Calculated properties

Formula & Space group & Theory & Remark & Mixing enthalpy with respect to Pm Ga4PAs2Sb and Pm In4PAs2Sb [meV/atom] \\
\hline
InGa3PAs2Sb & Pm & HSE & doubtful: it includes the strain energy of another functional's geometry & 45.76 \\